Calculated properties

| compound | symmetry | system | method | remark | ionization potential [eV] |
|---|---|---|---|---|---|
| BaCeN2 | P63/mmc | (11-20) surface, 3.6 Å film | HISS | - | 2.37 |
| Janus SnSSe | - | 2D form, 2 layers | r2SCAN+D3(BJ) | doubtful | 6.68 |
| TiSn2S6 | R-3 | 2D form, 2 layers | MVS | doubtful: the cells may differ in a second way, such as a distortion that only some of them made, so their differences needn't come from the stated change | 7.40 |
| RbSrSb | P4/nmm | (101) surface, 9.3 Å film | r²SCAN | - | 2.84 |
| LaAgO(100) slab | P4/nmm | 6.0 Å film | HSE | - | 2.26 |
| AgInHfS3(010) slab | Cmcm | 22.5 Å film | GGA-PBEsol | - | 4.91 |
| AuSbS2(001) slab | P-1 | 11.9 Å film | MGGAC | - | 6.00 |
| Cs2IrClBr5(100) slab | I4mm | 11.0 Å film | r2SCAN+D3(BJ)-ATM | - | 6.11 |